DFT results

rhombohedral AlGaO₃ (R3c), uniaxially strained by +1% along [0001]; PBEsol (remark: doubtful); uniaxial stress (tension positive) 3.523 GPa
orthorhombic ZrTaSi₂ (Pmm2); PBE; mean density of states in a window of roughly ±0.2 eV centred on E_F 0.528 states/eV per atom; average electron speed at the Fermi level 5.642 10⁵ m/s